DFT results

When the monocation [Sr(OH)(H₂O)₇]⁺ in water solution (distorted square antiprismatic, singlet) is calculated with ωB97M-V/SMD//B3LYP-D4 with no outer waters, the Wiberg bond order from Sr to hydroxide is 0.05, the lowest Wiberg bond order from Sr to water is 0.04 and the highest Wiberg bond order from Sr to water is 0.05.
When an In atom (bonded to 5 O; 3.64 Å from the defect) at an O vacancy holding two H (charge +2; as one H on metal and a hydroxyl; the missing O was bonded to 3 In; nearest metals In at 1.8 Å, In at 2.3 Å, In at 2.3 Å, In at 3.2 Å and In at 3.6 Å) in amorphous In-Ga-Zn oxide (In:Ga:Zn = 10:1:1) is calculated with r2SCAN meta-GGA (remark: not checked against measurements; a learned potential made the glass; without the cell's charged background, about 0.2 eV higher per unit of positive charge; with the core hole its sign may differ), the initial-state In 1s binding-energy shift (relative to its element's mean in the defect-free film) is 0.26 eV and the initial-state In 1s binding-energy shift (relative to the same atom without the defect) is 0.18 eV.
We ran DFT (PBEsol) on layered hexagonal GaN doped with 33.3 cat% La, held flat (stress-free, one quasi-random Ga32La16N48 cell) (remark: not checked against measurements) and found that its energy relative to the wurtzite phase is 274.3 meV per formula unit.
When an O atom (bonded to 3 In at 2.05 to 2.21 Å) in amorphous In-Ga-Zn-O (In:Ga:Zn = 3:1:1) (defect-free, quenched sample 1) is calculated with LAK on r2SCAN geometries (remark: such values missed their lab check; a learned potential made the glass), the quadrupole coupling C_Q of ¹⁷O is 3.52 MHz.